Calculated properties

Q: What does r2SCAN ΔSCF give for the metal atom (of those within 4 Å) whose 1s level changes most at interstitial H (charge +1) in a-In–Ga–Zn–O with cation ratio In:Ga:Zn = 2:3:1 (remark: not checked against measurements; a learned potential made the glass; some sites aren't minima in HSE06; some sites include a lasting rearrangement of the glass)?
A: The In 3d binding energy shift scatter (1σ, 12 sites where the selected atom is In) is 0.20 eV.

Task: estimate the HSE06 ΔSCF on r2SCAN geometries result for a metal with a share of the trapped electrons at an O vacancy holding one H (charge -1; with two electrons trapped on metals) in amorphous InGaZnO4 of low density (5.53 g/cm³) (remark: not checked against measurements; a learned potential made the glass; some sites may ionize in a larger cell; some sites aren't minima in HSE06; some sites include a lasting rearrangement of the glass; most sites are probably less stable than at charge +1).
Answer: In 3d binding energy shift scatter (1σ, 32 sites where the selected atom is In) 0.31 eV and Zn 2p binding energy shift scatter (1σ, 12 sites where the selected atom is Zn) 0.43 eV